First-principles data

- trigonal VMoC (space group P3m1, #156), -1% biaxial strain in the (11-20) plane: PBE unit-cell parameter a 2.964 angstrom, c lattice constant 4.530 angstrom, ρ 7.596 g/cc, mean NN distance 2.040 angstrom, shortest V–neighbor distance in the first coordination shell 2.011 angstrom, longest V bond length in the first coordination shell 2.026 angstrom
- rhombohedral PbSrF₂I₂ (space group R3̄m, #166): PET-MAD-S 1.6+D3(BJ) (machine-learned potential) lowest zone-center optical phonon frequency (negative if imaginary) 11.94 cm-1